amorphous HfO2 surface bearing 6.7 OH groups per nm², reaction O-H* + RuCp2 → O-Ru(C5H5)* + CpH (RuCp2 = bis(cyclopentadienyl)ruthenium), 1.19 nm² slab cell, gas phase at 10 Pa
functional: transition-state theory on optB88-vdW//r2SCAN+rVV10
remark: r2SCAN+rVV10 missed its lab check on sticking probabilities; one patch of a glass that a learned potential made
Arrhenius activation energy referenced to the adsorbed state at 250 °C: 1.93 eV
lg(k/s⁻¹) for the reaction starting from the adsorbed state, 250 °C: -6.8
log10 of the rate constant of the reverse reaction in s⁻¹ at 250 °C: 6.8
log10 of the reaction probability per impingement at T = 250 °C: -13.6

rutile stannic oxide, Fe(Sn) center, charge -1, spin 5/2, about D2h symmetry, nucleus: Sn with 6 O at 2.03 to 2.08 Å, 3.69 Å from the atom with the most spin, mean of 8 alike
functional: PBEsol on HSE06 geometries
integrated spin magnetization in the atom's Voronoi volume: 0.005 electrons

IrAl in Pm-3m, freestanding (110) thin film (t = 1.06 nm), 5 atomic planes, ordered array of 7.9 F adatoms per nm² on the upper surface, at 300 K, current flow in the [1-10] direction
functional: RPBE on rescaled r2SCAN geometries
remark: not checked against measurements
Sharvin conductance per unit width: 4.91 G₀/nm
ballistic Landauer conductance per cross-sectional area G/A: 0.355 ×10¹⁵ S/m²
area-normalized ballistic conductance relative to bulk: 1.10
conductivity relative to bulk at the same constant relaxation time: 0.772
ballistic conductance ratio G/G_clean (same crystallographic direction): 0.672

(111) surface of non-polar orthorhombic (Pbcn) Hf0.5Zr0.5O2, with water at a chemical potential of -1.5 eV from a free molecule's energy at 0 K, lowest termination found
functional: r2SCAN+rVV10
remark: this method missed its lab check
surface energy: 1.35 J/m²

(2×1)-reconstructed Si(100) surface with each dimer atom capped by a single Cl, etch step (*Si)2(*SiCl)SiCl → the surface without it + SiCl2(g) (SiCl2 leaving, with its neighbour's Cl; biaxially strained by -2%), supercell cross-section 1.14 nm²
functional: r2SCAN+rVV10
remark: for the first to leave a perfect terrace
zero-point correction to the reaction energy (to the separated products): -0.13 eV

gaseous RuMe⁺, quintet, cation of: methylruthenium
functional: ωB97X-D3(BJ)
remark: a ground state's spin is unsure
net Hirshfeld charge on the Ru atom: 0.91 e
Hirshfeld charge on the CH₃ ligand: 0.09 e
spin population (Hirshfeld) of the ruthenium atom: 3.66
Hirshfeld spin population of the methyl group: 0.34

a-GaZnO (Ga:Zn = 1:2), Zn atom (bonded to 4 O; 3.44 Å from the defect) at interstitial H (charge +1; as a hydroxyl; nearest metals Zn at 2.5 Å, Zn at 2.7 Å, Zn at 2.8 Å, Ga at 2.8 Å and Ga at 3.1 Å)
functional: LAK on r2SCAN geometries
remark: such values missed their lab check; a learned potential made the glass; includes a lasting rearrangement of the glass
⁶⁷Zn quadrupole coupling constant (C_Q): 34.1 MHz

Fe(CO)3⁻ + F dissociation channel of electron attachment to an isolated FeF(CO)3 molecule
functional: B2GP-PLYP-D3(BJ)//ωB97X-D3(BJ)
remark: not checked against measurements; a ground state's spin is unsure; spin-contaminated
0 K thermochemical limit for the reaction: 2.42 eV